Calculated properties

According to HSE06 on r2SCAN+rVV10 geometries, wurtzite GaN:O with 6.25% anion-site substitution and 2.08% of cation sites vacant for charge compensation (zero stress, Ga₄₇N₄₅O₃ supercell, homogeneous polarization switching via the layered hexagonal phase) has a calculated band gap (at the transition state) of 2.82 eV.
According to optB86b-vdW, 4L MoS₂ with the stacking sequence AbA-CaC-AcA-CaC (stacking listed bottom to top, anions in uppercase) (remark: not checked against measurements) has a calculated band gap of 1.01 eV.
According to HSE06 on r2SCAN+rVV10 geometries, polar orthorhombic (Pca21) HfO2 with Ta on 12.5% of the cation sites and compensating vacancies on 3.12% of the cation sites (stress-free, one quasi-random Hf27Ta4O64 cell, uniform polarization reversal with the polar and spacer layers swapping roles) has a calculated band gap (at the transition state) of 5.55 eV.
At the PBEsol level, aluminum-doped o-HfO₂ (Pbcn), dopant content 6.25% of cation sites, compensating oxygen-vacancy content 1.56% of oxygen sites (+1% biaxial strain relative to the polar phase's (111) plane, lowest-energy orientation for this phase, one Hf₃₀Al₂O₆₃ SQS cell) (remark: not checked against measurements) shows a calculated band gap (counting any defect levels) of 4.10 eV.
At the HSE06 on r2SCAN+rVV10 geometries level, polar orthorhombic (space group No. 29) ZrO₂ co-substituted with Gd (6.25% of cation sites) and Ti (3.12% of cation sites) plus compensating O-site vacancies (1.56% of O sites) (zero external stress, single Zr₂₉Gd₂TiO₆₃ SQS cell, concerted ferroelectric switching via tetragonal geometry) (remark: 4f levels left out) shows a calculated band gap (at the transition state) of 4.48 eV.
According to HSE06 on r2SCAN+rVV10 geometries, w-AlN:B with B at 16.7% of cation sites, located in every other (0001) cation plane (zero stress, Al₄₀B₈N₄₈ supercell, homogeneous polarization switching via the layered hexagonal phase) has a calculated band gap (at the transition state) of 4.09 eV.
At the HSE06 on r2SCAN+rVV10 geometries level, cation-codoped polar orthorhombic HfO₂ containing In (3.12% of cation sites) and Nb (3.12% of cation sites) (zero stress, single Hf₃₀InNbO₆₄ SQS cell, homogeneous polarization switching with polar and spacer layers interchanged) shows a calculated band gap (at the transition state) of 5.10 eV.
According to r²SCAN, rock salt Al0.67Sc0.33N with Mg on 12.5% of the cation sites and compensating vacancies on 4.17% of the N sites (stress-free, one quasi-random Al26Sc16Mg6N46 cell) (remark: the same calculation in HSE06 missed its lab check) has a calculated band gap (counting any defect levels) of 1.45 eV.
According to HSE06 on r2SCAN+rVV10 geometries, ZrO₂ (polar orthorhombic Pca2₁) doped with La on 6.25% of the cation sublattice and charge-balanced by vacancies on 1.56% of O sites ((001) film, in-plane biaxial strain +2%, a single quasi-random Zr₃₀La₂O₆₃ configuration) (remark: not checked against measurements) has a calculated band gap (counting any defect levels) of 4.85 eV.
According to HSE06 on r2SCAN+rVV10 geometries, Sc,Nb:Hf₀.₅Zr₀.₅O₂, orthorhombic Pbcn, 12.5% Sc + 12.5% Nb on cation sites (cell and ions relaxed to zero stress, single Hf₁₂Zr₁₂Sc₄Nb₄O₆₄ SQS cell) (remark: not checked against measurements) has a calculated band gap (counting any defect levels) of 5.14 eV.
At the HSE06 level, HfO₂ in the polar orthorhombic Pca2_1 structure with W replacing 12.5% of the cations and 6.25% of the cation sites left empty for charge compensation (cell and ions relaxed to zero stress, single Hf₂₆W₄O₆₄ SQS cell) (remark: not checked against measurements) shows a calculated band gap (counting any defect levels) of 4.42 eV.
According to HSE06 on r2SCAN+rVV10 geometries, antipolar orthorhombic (Pbca) Hf0.5Zr0.5O2 with Ti on 6.25% of the cation sites (clamped to the polar phase's (111) plane at +1% biaxial strain, in its own lowest orientation, one quasi-random Hf15Zr15Ti2O64 cell) (remark: not checked against measurements) has a calculated band gap (counting any defect levels) of 4.58 eV.